Simulation summary

Calculations on MnCo4Ga5 (P4/mmm, No. 123) (j: 0.2, double counting: fixed, bands: r2scan, kelvin: 600) with r2SCAN+DMFT at 600 K with J = 0.2 eV and a fixed double counting (remark: with mostly assumed scattering) yield a κ_el (DMFT, PM phase, T = 600 K) of 26.5 W/(m K).
With hybrid DFT (HSE06), we obtain for LuYO3 (P63/mmc, No. 194) a calculated band gap E_g of 4.81 eV.
Calculations on MgV4Ru5 (P4/mmm, No. 123) with DFT (r2SCAN) yield a mass per unit volume of 8.89 g/cc, an energy relative to competing phases of 7 meV/atom, a cohesive energy (E_coh) of 5.53 eV atom⁻¹ and a DOS at the Fermi level of 0.74 per eV per atom.
With DFT (r2SCAN), we obtain for D019 MgCd3 (P63/mmc) an elastic shear modulus of 17 GPa and an E of 45 GPa. Experiment gives it a shear modulus of 11 GPa (Voigt average from measured stiffnesses).
Calculations on Ag2In2TeS3 (C2, No. 5) with AMSET (on HSE06's bands) yield a μ_n (photodiode) of 384.3 cm² V⁻¹ s⁻¹ and a mobility μ_p of holes in the photodiode material of 34.8 cm² V⁻¹ s⁻¹.
With DFT (r2SCAN), we obtain for MnGaAl3 (Imma, No. 74) an elastic shear modulus of 51 GPa and an E of 127 GPa.
Calculations on a (0 0 1)-oriented surface of Mn2Te3O8 (C2/c, No. 15) with r2SCAN+U yield a surface energy σ of 0.40 J/m^2.
With G0W0 from r2SCAN (with r2SCAN's spin-orbit coupling added), we obtain for Ag3InGa2Se6 (I-4, No. 82) a calculated minimum direct band gap (G0W0+SOC) of 1.24 eV and a calculated minimum direct gap minus fundamental gap from G0W0 with spin-orbit coupling of 0.00 eV.
Calculations on Ag2BeSiS4 (I-4) with hybrid DFT (HSE06) yield a birefringence at 248 nm from the HSE06 band structure of 0.207 and a refractive index n at 248 nm from the HSE06 band structure of 3.15.
With r2SCAN+U, we obtain for zircon ErVO4 an elastic shear modulus of 58 GPa and an E of 153 GPa.
With the bands' velocities (r2SCAN, with PBEsol's spin-orbit correction), we obtain for Ta2PtBe2 (P4/mbm) a plasma frequency ω_p (r²SCAN, with any spin-orbit correction) of 2.59 eV.
Calculations on BaCaTi2O6 (I4mm, No. 107) with the Bethe-Salpeter equation for an X-ray absorption spectrum (on r2SCAN's bands) (remark: at one of O's 2 sites) yield a Bethe–Salpeter O 1s photoabsorption cross section at the lowest-energy peak of 1.71 Mb.
With isotropic Eliashberg theory in r2SCAN, we obtain for Nb7Rh (R-3m, No. 166) a T_c (iso. Eliashberg, r2SCAN, incl. any SOC correction) of 1.0 K.
With r2SCAN+rVV10, we obtain for a (2 2 1)-oriented surface of In3GaSb4 (P-43m, No. 215) a surface energy σ of 0.47 J/m^2.
With hybrid DFT (HSE06), we obtain for KSmS2 (R-3m, No. 166) (remark: 4f moments left out) a net spin moment of 0.00 Bohr magnetons per atom.
With DFT (r2SCAN), we obtain for In3SnO6 (R-3, No. 148) an elastic shear modulus of 52 GPa and an E of 139 GPa.